Calculated properties

According to DFT (PBEsol), Pᵢ diffusion in c-BAs (path: the lowest for long-range travel, charge +1) (remark: a rival form or path lies close; not checked against measurements) has a lowest eigenvalue of the saddle-point elastic dipole tensor relative to the orientation-averaged ground state (positive for lattice expansion) of -15.5 eV, an intermediate principal component of the activation elastic dipole, saddle point minus orientation-averaged ground state (positive if it expands the crystal) of -6.8 eV and a max. principal value of the migration dipole tensor, transition state minus orientational average of the ground state (> 0 for expansion) of 8.5 eV.
At the HSE06 ΔSCF level, an N atom (bonded to 1 H at 1.02 Å and 2 Si at 1.67 to 1.83 Å; 2.8 Å from the defect's centre; 1.1 Å into the amorphous Si3N4 from the interface) at an N vacancy (charge +1; 2.2 Å into the amorphous Si3N4 from the interface) in a stack of Si₃N₄/Si(111) (remark: atoms' shifts narrowly missed their lab check; one small model of the interface) shows a ΔBE(N 1s) vs. the interior mean of defect-free amorphous Si₃N₄ of 1.62 eV.